{"compound": "wurtzite AlN", "space_group": "P63mc", "system": "Be on Al's site next to Sc on Al's site, charge 0, spin 1/2, about C1 symmetry, nucleus: Al with 4 N at 1.87 to 1.90 Å, 1.88 Å from the atom with the most spin, the lower in isotropic coupling's size of 2 such", "method": "HSE", "aluminum-27 nuclear quadrupole coupling eQV_zz/h [MHz]": 5.02, "nuclear quadrupole coupling asymmetry η": 0.23, "N↑ − N↓ in the atom's Voronoi cell [electrons]": -0.001, "net s-electron spin within the atom's projector augmented-wave sphere [electrons]": -0.003, "Np↑ − Np↓ in the atom's PAW sphere [electrons]": -0.005, "d-projected spin magnetization within the atom's PAW sphere [electrons]": 0.004}